α-cristobalite SiO2(101) with 4.9 single silanols per nm², band of the O-H stretch of OH bonded to B (one mode per cell) at the reacting site before the step B-O-H* + HfCl4 → B-O-HfCl3* + HCl (earlier: BCl3 binds at O-H and loses Cl as HCl, then H2O replaces the grafted group's Cl with OH, releasing HCl (twice)), 1.6 nm² cell; r²SCAN+rVV10 (remark: such values missed their lab check in r2SCAN+rVV10); harmonic frequency 3808 cm⁻¹; band position with Morse anharmonic correction 3624 cm⁻¹; harmonic frequency ω of the deuterated analog (D for H) 2772 cm⁻¹
adsorbate-free Ru(0001), band of the skeletal bend at C bonded to O and Ru (mixed with the skeletal bend at Ru bonded to C and 9 Ru; 2 modes per cell) at the reacting site after the step Ni(CO)4 → Ni(CO)3* + CO*, 1.0 nm² per periodic cell; DFT (PBEsol) (remark: such values missed their lab check in r2SCAN+rVV10; the product may have lower forms); mean harmonic wavenumber weighted by IR intensity 418 cm⁻¹